Compound, Space group, Method, Result
Ca8RhIn2, "C2/m, #12", r²SCAN, "Drude plasma energy ħΩ_p 1.98 eV; vF,rms 2.37 ×10⁵ m/s; ρλ 32.3 ×10⁻¹⁶ Ω m²; lowest free-carrier plasma energy 1.71 eV; maximum plasma frequency 2.14 eV; resistivity scaling figure of merit ρλ for the best axis 28.8 ×10⁻¹⁶ Ω m²"
WGa4, Im-3m, r²SCAN, "Drude plasma energy ħΩ_p 1.17 eV; vF,rms 4.76 ×10⁵ m/s; ρλ 182 ×10⁻¹⁶ Ω m²"
Ag4In, I4/m, r²SCAN, "Drude plasma energy ħΩ_p 8.29 eV; vF,rms 13.2 ×10⁵ m/s; ρλ 9.77 ×10⁻¹⁶ Ω m²; lowest free-carrier plasma energy 8.21 eV; maximum plasma frequency 8.33 eV; resistivity scaling figure of merit ρλ for the best axis 9.75 ×10⁻¹⁶ Ω m²"
CaRh4O8, "R-3m, #166", r²SCAN, "Drude plasma energy ħΩ_p 1.45 eV; vF,rms 1.92 ×10⁵ m/s; ρλ 48.2 ×10⁻¹⁶ Ω m²; lowest free-carrier plasma energy 0.22 eV; maximum plasma frequency 1.77 eV; resistivity scaling figure of merit ρλ for the best axis 32.5 ×10⁻¹⁶ Ω m²"
Y3ZrFe8, "R3m, #160", r²SCAN, "Drude plasma energy ħΩ_p 2.89 eV; vF,rms 2.76 ×10⁵ m/s; ρλ 22.7 ×10⁻¹⁶ Ω m²; lowest free-carrier plasma energy 2.88 eV; maximum plasma frequency 2.90 eV; resistivity scaling figure of merit ρλ for the best axis 22.4 ×10⁻¹⁶ Ω m²"
Ca2InSn3, Cmmm, r²SCAN, "Drude plasma energy ħΩ_p 5.79 eV; vF,rms 9.22 ×10⁵ m/s; ρλ 14.6 ×10⁻¹⁶ Ω m²; lowest free-carrier plasma energy 4.75 eV; maximum plasma frequency 6.77 eV; resistivity scaling figure of merit ρλ for the best axis 11.2 ×10⁻¹⁶ Ω m²"
NbV2Pt9, P4/mmm, r²SCAN, "Drude plasma energy ħΩ_p 2.93 eV; vF,rms 3.11 ×10⁵ m/s; ρλ 21.1 ×10⁻¹⁶ Ω m²; lowest free-carrier plasma energy 2.34 eV; maximum plasma frequency 3.18 eV; resistivity scaling figure of merit ρλ for the best axis 18.8 ×10⁻¹⁶ Ω m²"
Sc2Pt2Zn, P4/mbm, r²SCAN, "Drude plasma energy ħΩ_p 4.37 eV; vF,rms 4.37 ×10⁵ m/s; ρλ 12.9 ×10⁻¹⁶ Ω m²; lowest free-carrier plasma energy 3.59 eV; maximum plasma frequency 4.71 eV; resistivity scaling figure of merit ρλ for the best axis 11.8 ×10⁻¹⁶ Ω m²"
Ni2Ir2Cu, "P-1, #2", r²SCAN, "Drude plasma energy ħΩ_p 2.34 eV; vF,rms 1.64 ×10⁵ m/s; ρλ 16.6 ×10⁻¹⁶ Ω m²; lowest free-carrier plasma energy 2.02 eV; maximum plasma frequency 2.78 eV; resistivity scaling figure of merit ρλ for the best axis 12.4 ×10⁻¹⁶ Ω m²"
Sc2Pd4Au3, "C2/m, #12", r²SCAN, "Drude plasma energy ħΩ_p 3.89 eV; vF,rms 4.56 ×10⁵ m/s; ρλ 16.0 ×10⁻¹⁶ Ω m²; lowest free-carrier plasma energy 3.38 eV; maximum plasma frequency 4.55 eV; resistivity scaling figure of merit ρλ for the best axis 12.2 ×10⁻¹⁶ Ω m²"
MgNi6Ga5, "Cmmm, #65", r²SCAN, "Drude plasma energy ħΩ_p 6.03 eV; vF,rms 6.32 ×10⁵ m/s; ρλ 8.83 ×10⁻¹⁶ Ω m²; lowest free-carrier plasma energy 5.80 eV; maximum plasma frequency 6.47 eV; resistivity scaling figure of merit ρλ for the best axis 7.93 ×10⁻¹⁶ Ω m²"
Sc6Mg2Co, "Amm2, #38", r²SCAN, "Drude plasma energy ħΩ_p 1.73 eV; vF,rms 1.74 ×10⁵ m/s; ρλ 31.3 ×10⁻¹⁶ Ω m²; lowest free-carrier plasma energy 1.35 eV; maximum plasma frequency 2.18 eV; resistivity scaling figure of merit ρλ for the best axis 19.7 ×10⁻¹⁶ Ω m²"